Calculated properties

Crystal  Space group  System  Method  Remark  Result
aluminum nitride (AlN)  P6_3mc  periodically ordered alloy containing 1 B_Al per 2 Al lattice sites, wz-AlBN2, charge-neutral, SG Cm, B in fully occupied (0001) layers, shear loading on (10-10) along [-12-10], remaining stresses relaxed  r²SCAN  the cell distorts with no load, and only one orientation of that was followed; B has broken a bond, so the cell is no longer wurtzite  strain energy (at 1.4% shear strain) 0.6 meV/atom; strain energy (at 3.5% shear strain) 3.3 meV/atom; strain energy (at 7% shear strain) 12.2 meV/atom; strain energy (at 10.5% shear strain) 24.8 meV/atom; strain energy (at 12.2% shear strain) 32.1 meV/atom; strain energy (at 14% shear strain) 39.6 meV/atom
wet-etch step in which aqueous F⁻ breaks the Si-C bond of the SiC or SiCO model cluster SiF3-C(SiH3)3  -  microsolvated by 3 extra waters, 1 mol/L etchant, associative route  ωB97M-V/SMD//B3LYP-D4  this method missed its lab check; the change with temperature is unreliable; rough, as its top isn't a saddle  Gibbs energy barrier at 80 °C (largest rise from the reactants or any minimum reached first) 95.3 kJ/mol; log10 of the Eyring rate per bond in s⁻¹ (80 °C, 1 mol/L of etchant) -1.2